{"formula": "Rh(acac)(cod) adsorbed on Rh(111) precovered with 15.9 Zn per nm²", "case": "1.57 nm² cell, acac: acetylacetonate, cod: 1,5-cyclooctadiene", "xc": "r2SCAN+rVV10//rev-vdW-DF2", "remark": "the same calculation in rev-vdW-DF2 missed its lab check on clean surfaces; the slab's lower magnetic state isn't used; it binds differently on the clean surface", "adsorption energy relative to that on the clean surface (positive = destabilized) [eV]": 2.33}
{"formula": "single I atom on the Ru(0001) surface bearing 1.9 CH3C5H4 per nm²", "case": "in-plane cell area 1.59 nm²", "xc": "optB88-vdW//rev-vdW-DF2", "remark": "the same calculation in rev-vdW-DF2 missed its lab check on clean surfaces; the clean surface's cell may differ in width", "adsorption energy relative to that on the clean surface (positive = destabilized) [eV]": 0.01}